tetragonal Cu2Te2O5Cl2 (P-4, #81) was studied in DFT (r2SCAN), where its highest phonon frequency equals 772 cm-1, its highest longitudinal phonon frequency at gamma equals 766 cm-1, its mean phonon frequency equals 292 cm-1, its Debye temperature of the mean phonon frequency equals 561 K, its widest phonon gap equals 78 cm-1 and its zero point energy equals 54.3 meV/atom. tetragonal Zr2Sb (I4/mmm, #139) was studied in DFT (r2SCAN), where its highest phonon frequency equals 263 cm-1, its mean phonon frequency equals 149 cm-1, its Debye temperature of the mean phonon frequency equals 286 K, its widest phonon gap equals 0 cm-1, its zero point energy equals 27.7 meV/atom and its isochoric specific heat at 298 K equals 0.235 J/(g K). Within DFT (r2SCAN), La3SbO7 (Cmcm) is found to have a highest phonon frequency of 724 cm-1, a mean phonon frequency of 302 cm-1, a Debye temperature of the mean phonon frequency of 580 K, a widest phonon gap of 0 cm-1, a zero point energy of 56.2 meV/atom and an isochoric specific heat at 298 K of 0.344 J/(g K). cubic Ba4CuNb3O12 (Im-3m, #229) was studied in DFT (r2SCAN) (remark: has imaginary modes; may be too low, without LO-TO splitting), where its highest phonon frequency equals 783 cm-1.